{"compound": "the reaction SiH2I2* → SiH2I* + I* on Si-terminated PtSi(011) (axes b < a < c) precovered with 4.4 PF3 per nm²", "system": "1.58 nm² cell", "method": "harmonic transition-state theory on rev-vdW-DF2", "remark": "this method missed its lab check on clean surfaces' barriers; the layer has a lower arrangement that the search missed; the surface itself rearranges; the layer rearranges into a higher form than its reference, and a lower one may exist; the search may have missed a lower arrangement of the layer", "log10 k_fwd (s⁻¹) at 200 °C": 5.8, "log10 k_fwd (s⁻¹) at 300 °C": 6.9, "log10 k_fwd (s⁻¹) at 400 °C": 7.7}
{"compound": "RuCl2(CO)3(ad) → RuCl(CO)3(ad) + Cl(ad) on RuSi(110) (CsCl prototype, Ru/Si-terminated) with CH3 precoverage 6.2 nm⁻²", "system": "0.97 nm² of surface per periodic cell", "method": "harmonic transition-state theory on r2SCAN+rVV10//rev-vdW-DF2", "remark": "the same calculation in rev-vdW-DF2 missed its lab check on clean surfaces' barriers; the surface itself rearranges; the layer rearranges into a higher form than its reference, and a lower one may exist; an adsorbed state may be short-lived; the barrier may be too high, as the path starts above the reactants' lowest state; the saddle has no imaginary mode on a rigid slab; may be too fast, as any rise to the separated fragments isn't counted", "log10 k_fwd (s⁻¹) at 200 °C": 6.7, "log10 k_fwd (s⁻¹) at 300 °C": 7.8, "log10 k_fwd (s⁻¹) at 400 °C": 8.5}
{"compound": "HCOOH* → HCOO* + H* on Ru(0001) precovered with 5.9 CH3/nm²", "system": "1.02 nm² of surface per periodic cell", "method": "harmonic transition-state theory on rev-vdW-DF2", "remark": "this method missed its lab check on clean surfaces' barriers", "log10 k_fwd (s⁻¹) at 200 °C": 13.0, "log10 k_fwd (s⁻¹) at 300 °C": 13.0, "log10 k_fwd (s⁻¹) at 400 °C": 13.1, "log10 of the reverse rate constant in s⁻¹ at 300 °C, per site at unit coverages": 1.5}
{"compound": "SiHCl3(ads) → SiCl3(ads) + H(ads) on Si-terminated Mo3Si(110), PF3-precovered at 3.7 nm⁻²", "system": "1.35 nm² of surface per periodic cell", "method": "harmonic transition-state theory on RPBE//rev-vdW-DF2", "remark": "may be too fast, as any rise to the separated fragments isn't counted; the reactant is unbound in this method, so this means little", "log10 k_fwd (s⁻¹) at 200 °C": 3.1, "log10 k_fwd (s⁻¹) at 300 °C": 4.6, "log10 k_fwd (s⁻¹) at 400 °C": 5.7}
{"compound": "reaction Ti(CH3)Cl3* + Si* → Ti(CH3)Cl2* + SiCl* on Si/Ti-terminated C54-TiSi2(131) (axes a < b < c)", "method": "harmonic transition-state theory on r2SCAN+rVV10//rev-vdW-DF2", "remark": "the same calculation in rev-vdW-DF2 missed its lab check on barriers; the barrier may be too low, as DFT didn't follow the whole path", "log10(kf/s⁻¹) at 200 °C, per site at unit coverages": 3.0, "log10(kf/s⁻¹) at 300 °C, per site at unit coverages": 4.9, "log10(kf/s⁻¹) at 400 °C, per site at unit coverages": 6.2, "log10 of the reverse rate constant in s⁻¹ at 300 °C, per site at unit coverages": 3.1}
{"compound": "SiBrN(CH3)2* → N(CH3)2* + SiBr* on Si-terminated Mo5Si3(110)", "method": "harmonic transition-state theory on r2SCAN+rVV10//rev-vdW-DF2", "remark": "the same calculation in rev-vdW-DF2 missed its lab check on barriers", "log10 k_fwd (s⁻¹) at 200 °C": 1.3, "log10 k_fwd (s⁻¹) at 300 °C": 3.1, "log10 k_fwd (s⁻¹) at 400 °C": 4.4, "log10 of the reverse rate constant in s⁻¹ at 300 °C, per site at unit coverages": 0.8}
{"compound": "reaction Ir(hfac)(CO)2* → Ir(hfac)(CO)* + CO* on Ir(211) precovered with 7.7 CO per nm²", "system": "1.82 nm² cell, hfac: hexafluoroacetylacetonate", "method": "harmonic transition-state theory on rev-vdW-DF2", "remark": "this method missed its lab check on clean surfaces' barriers; it may split as it lands; may be too fast, as any rise to the separated fragments isn't counted", "log10 k_fwd (s⁻¹) at 200 °C": 11.2, "log10 k_fwd (s⁻¹) at 300 °C": 11.5, "log10 k_fwd (s⁻¹) at 400 °C": 11.8}
{"compound": "Hf(NH)F3* dissociation to Hf(NH)F2* + F* on the HfN(100) surface exposing both Hf and N", "method": "harmonic transition-state theory on RPBE//rev-vdW-DF2", "log10 k_fwd (s⁻¹) at 200 °C": 1.9, "log10 k_fwd (s⁻¹) at 300 °C": 4.0, "log10 k_fwd (s⁻¹) at 400 °C": 5.4, "log10 of the reverse rate constant in s⁻¹ at 300 °C, per site at unit coverages": 5.1}
{"compound": "the reaction Al(CH2CHCH2)* → Al* + CH2CHCH2* on Al-terminated Ni2Al3(10-11)", "method": "harmonic transition-state theory on RPBE//rev-vdW-DF2", "log10 k_fwd (s⁻¹) at 200 °C": 4.6, "log10 k_fwd (s⁻¹) at 300 °C": 6.0, "log10 k_fwd (s⁻¹) at 400 °C": 6.9, "log10 of the reverse rate constant in s⁻¹ at 300 °C, per site at unit coverages": 0.7}
{"compound": "the reaction CHNH* → HCN* + H* on Al/Cu-terminated θ-CuAl2(101)", "method": "harmonic transition-state theory on r2SCAN+rVV10//rev-vdW-DF2", "remark": "the same calculation in rev-vdW-DF2 missed its lab check on barriers", "log10 k_fwd (s⁻¹) at 200 °C": 0.3, "log10 k_fwd (s⁻¹) at 300 °C": 2.6, "log10 k_fwd (s⁻¹) at 400 °C": 4.2, "log10 of the reverse rate constant in s⁻¹ at 300 °C, per site at unit coverages": 2.6}
{"compound": "dissociation of adsorbed BH3 into adsorbed BH2 and H on I-precovered Mo(110) (6.2 I atoms per nm²)", "system": "1.12 nm² of surface per periodic cell", "method": "harmonic transition-state theory on RPBE//rev-vdW-DF2", "log10 k_fwd (s⁻¹) at 200 °C": 12.3, "log10 k_fwd (s⁻¹) at 300 °C": 12.5, "log10 k_fwd (s⁻¹) at 400 °C": 12.6, "log10 of the reverse rate constant in s⁻¹ at 300 °C, per site at unit coverages": 8.9}
{"compound": "the reaction SiH4* → SiH3* + H* on Si-terminated tetragonal MoSi2(112) precovered with 6.5 I per nm²", "system": "1.24 nm² cell", "method": "harmonic transition-state theory on rev-vdW-DF2", "remark": "this method missed its lab check on clean surfaces' barriers; the surface itself rearranges; the layer has a lower arrangement that the search missed", "log10 k_fwd (s⁻¹) at 200 °C": -1.4, "log10 k_fwd (s⁻¹) at 300 °C": 0.7, "log10 k_fwd (s⁻¹) at 400 °C": 2.3}
{"compound": "dissociation step Mo(C6H6)2(NH3)(ad) → Mo(C6H6)2(ad) + NH3(ad) on β-Mo2N(001) with mixed Mo/N termination", "method": "harmonic transition-state theory on r2SCAN+rVV10//rev-vdW-DF2", "remark": "the same calculation in rev-vdW-DF2 missed its lab check on barriers; an adsorbate's ring lies on the surface, and has nearly left its metal; no saddle, as the path falls straight to the products", "log10 k_fwd (s⁻¹) at 200 °C": -11.8, "log10 k_fwd (s⁻¹) at 300 °C": -7.0, "log10 k_fwd (s⁻¹) at 400 °C": -3.7}
{"compound": "CH3C(O)CHC(CH2)O elimination step Rh(CH3C(O)CHC(CH2)O)(acac)2* ⟶ Rh(acac)2* + CH3C(O)CHC(CH2)O* on a Rh(100) slab", "system": "acac: acetylacetonate", "method": "harmonic transition-state theory on RPBE//rev-vdW-DF2", "remark": "close to its periodic image, so may depend on the cell's size; the barrier may be too low, as DFT didn't follow the whole path", "log10 k_fwd (s⁻¹) at 200 °C": 1.6, "log10 k_fwd (s⁻¹) at 300 °C": 3.6, "log10 k_fwd (s⁻¹) at 400 °C": 5.0, "log10 of the reverse rate constant in s⁻¹ at 300 °C, per site at unit coverages": 2.8}
{"compound": "reaction Ni(CH2CHCH2)(Cp)* → Ni(Cp)* + CH2CHCH2* on Ni/Si-terminated NiSi(010) (axes b < a < c)", "method": "harmonic transition-state theory on r2SCAN+rVV10//rev-vdW-DF2", "remark": "the same calculation in rev-vdW-DF2 missed its lab check on barriers", "log10 k_fwd (s⁻¹) at 200 °C": 12.2, "log10 k_fwd (s⁻¹) at 300 °C": 12.3, "log10 k_fwd (s⁻¹) at 400 °C": 12.3, "log10 of the reverse rate constant in s⁻¹ at 300 °C, per site at unit coverages": -2.6, "log10 of the reactive sticking probability at 300 °C": 0.0}
{"compound": "decomposition of surface-bound NbI5 to surface-bound NbI4 and I on Si-terminated NbSi2(10-12) bearing an I precoverage of 5.2 per nm²", "system": "1.53 nm² of surface per periodic cell", "method": "harmonic transition-state theory on r2SCAN+rVV10//rev-vdW-DF2", "remark": "the same calculation in rev-vdW-DF2 missed its lab check on clean surfaces' barriers; it may split as it lands; only an estimate, as no saddle converged; may be too fast, as any rise to the separated fragments isn't counted", "log10 k_fwd (s⁻¹) at 200 °C": 12.2, "log10 k_fwd (s⁻¹) at 300 °C": 12.2, "log10 k_fwd (s⁻¹) at 400 °C": 12.3}